Calculated properties

Q: What does Boltzmann equation in PET-MAD, on a structure that the potential relaxed and DFT didn't, with Hg's mass set to 24 give for HgAs2O6 (P-31m) (temperature: 300, grain: 50, mass of: Hg, mass: 24.0)?
A: The off-diagonal share of the phonon thermal conductivity at 300 K (BTE, machine-learned force field, mass of one atomic species changed) is 2.72 %, the MLP-BTE ratio of four-phonon to total scattering for heat-conducting modes at T = 300 K, with the mass of one atomic species altered is 4.2 %, the phonon mean free path at 50% cumulative lattice thermal conductivity at 300 K (BTE, machine-learning potential, one element's mass changed) is 26.6 nm, the a-axis phonon thermal conductivity κph at T = 300 K (Boltzmann transport, machine-learned force field, one element's mass artificially changed) is 17.95 W/m·K, the lattice thermal conductivity along the b axis at 300 K from the Boltzmann transport equation using a machine-learning potential with the atomic mass of one element changed is 17.95 W/m·K and the κ_lat,c (300 K, BTE, ML potential, mass substitution on one element) is 5.50 W/m·K.

Q: What does Boltzmann equation in PET-MAD, on a structure that the potential relaxed and DFT didn't, with Sn's mass set to 91.2 give for ZrSnO4 (Cmmm) (temperature: 300, mass of: Sn, mass: 91.2)?
A: The off-diagonal share of the phonon thermal conductivity at 300 K (BTE, machine-learned force field, mass of one atomic species changed) is 1.03 %, the MLP-BTE ratio of four-phonon to total scattering for heat-conducting modes at T = 300 K, with the mass of one atomic species altered is 4.8 %, the phonon mean free path at 50% cumulative lattice thermal conductivity at 300 K (BTE, machine-learning potential, one element's mass changed) is 52.7 nm, the a-axis phonon thermal conductivity κph at T = 300 K (Boltzmann transport, machine-learned force field, one element's mass artificially changed) is 22.56 W/m·K, the lattice thermal conductivity along the b axis at 300 K from the Boltzmann transport equation using a machine-learning potential with the atomic mass of one element changed is 26.01 W/m·K and the κ_lat,c (300 K, BTE, ML potential, mass substitution on one element) is 40.46 W/m·K.

Q: What does Boltzmann equation in PET-MAD, on a structure that the potential relaxed and DFT didn't, with Ba's mass set to 40 give for BaCu2O4 (I41/a) (temperature: 300, mass of: Ba, mass: 40.0)?
A: The off-diagonal share of the phonon thermal conductivity at 300 K (BTE, machine-learned force field, mass of one atomic species changed) is 4.88 %, the MLP-BTE ratio of four-phonon to total scattering for heat-conducting modes at T = 300 K, with the mass of one atomic species altered is 5.6 %, the phonon mean free path at 50% cumulative lattice thermal conductivity at 300 K (BTE, machine-learning potential, one element's mass changed) is 35.9 nm, the a-axis phonon thermal conductivity κph at T = 300 K (Boltzmann transport, machine-learned force field, one element's mass artificially changed) is 7.41 W/m·K, the lattice thermal conductivity along the b axis at 300 K from the Boltzmann transport equation using a machine-learning potential with the atomic mass of one element changed is 7.41 W/m·K and the κ_lat,c (300 K, BTE, ML potential, mass substitution on one element) is 7.57 W/m·K.

Q: What does Boltzmann equation in PET-MAD, on a structure that the potential relaxed and DFT didn't, with Li's mass set to 24.3 give for LiTaO2 (P63/mmc) (temperature: 300, mass of: Li, mass: 24.3)?
A: The off-diagonal share of the phonon thermal conductivity at 300 K (BTE, machine-learned force field, mass of one atomic species changed) is 1.52 %, the MLP-BTE ratio of four-phonon to total scattering for heat-conducting modes at T = 300 K, with the mass of one atomic species altered is 37.1 %, the phonon mean free path at 50% cumulative lattice thermal conductivity at 300 K (BTE, machine-learning potential, one element's mass changed) is 15.8 nm, the a-axis phonon thermal conductivity κph at T = 300 K (Boltzmann transport, machine-learned force field, one element's mass artificially changed) is 13.62 W/m·K, the lattice thermal conductivity along the b axis at 300 K from the Boltzmann transport equation using a machine-learning potential with the atomic mass of one element changed is 13.62 W/m·K and the κ_lat,c (300 K, BTE, ML potential, mass substitution on one element) is 3.87 W/m·K.

Task: estimate the Boltzmann equation in PET-MAD, on a structure that the potential relaxed and DFT didn't, with Li's mass set to 60 result for LiYSn (F-43m, no. 216) (temperature: 300, mass of: Li, mass: 60.0).
Answer: off-diagonal share of the phonon thermal conductivity at 300 K (BTE, machine-learned force field, mass of one atomic species changed) 2.00 %, MLP-BTE ratio of four-phonon to total scattering for heat-conducting modes at T = 300 K, with the mass of one atomic species altered 14.0 %, phonon mean free path at 50% cumulative lattice thermal conductivity at 300 K (BTE, machine-learning potential, one element's mass changed) 45.7 nm, a-axis phonon thermal conductivity κph at T = 300 K (Boltzmann transport, machine-learned force field, one element's mass artificially changed) 3.62 W/m·K, lattice thermal conductivity along the b axis at 300 K from the Boltzmann transport equation using a machine-learning potential with the atomic mass of one element changed 3.62 W/m·K and κ_lat,c (300 K, BTE, ML potential, mass substitution on one element) 3.62 W/m·K

Q: What does Boltzmann equation in PET-OMat, on a structure that the potential relaxed and DFT didn't, with U's mass set to 175 give for UVB2O6 (R-3) (temperature: 300, grain: 50, mass of: U, mass: 175.0)?
A: The off-diagonal share of the phonon thermal conductivity at 300 K (BTE, machine-learned force field, mass of one atomic species changed) is 3.13 %, the MLP-BTE ratio of four-phonon to total scattering for heat-conducting modes at T = 300 K, with the mass of one atomic species altered is 6.8 %, the phonon mean free path at 50% cumulative lattice thermal conductivity at 300 K (BTE, machine-learning potential, one element's mass changed) is 56.2 nm, the a-axis phonon thermal conductivity κph at T = 300 K (Boltzmann transport, machine-learned force field, one element's mass artificially changed) is 9.01 W/m·K, the lattice thermal conductivity along the b axis at 300 K from the Boltzmann transport equation using a machine-learning potential with the atomic mass of one element changed is 9.01 W/m·K and the κ_lat,c (300 K, BTE, ML potential, mass substitution on one element) is 8.81 W/m·K.

Task: estimate the Boltzmann equation in PET-MAD, on a structure that the potential relaxed and DFT didn't, with Ti's mass set to 91.2 result for Ru2TiGe (Fm-3m, no. 225) (temperature: 300, mass of: Ti, mass: 91.2).
Answer: off-diagonal share of the phonon thermal conductivity at 300 K (BTE, machine-learned force field, mass of one atomic species changed) 0.67 %, MLP-BTE ratio of four-phonon to total scattering for heat-conducting modes at T = 300 K, with the mass of one atomic species altered 15.8 %, phonon mean free path at 50% cumulative lattice thermal conductivity at 300 K (BTE, machine-learning potential, one element's mass changed) 34.5 nm, a-axis phonon thermal conductivity κph at T = 300 K (Boltzmann transport, machine-learned force field, one element's mass artificially changed) 33.67 W/m·K, lattice thermal conductivity along the b axis at 300 K from the Boltzmann transport equation using a machine-learning potential with the atomic mass of one element changed 33.67 W/m·K and κ_lat,c (300 K, BTE, ML potential, mass substitution on one element) 33.67 W/m·K